Calculated properties

tetragonal Cu2CdSnTe4 in I-42m, uniaxially strained by +2% along [110]; vdW-DF2; volume: 34.7 Å³ per atom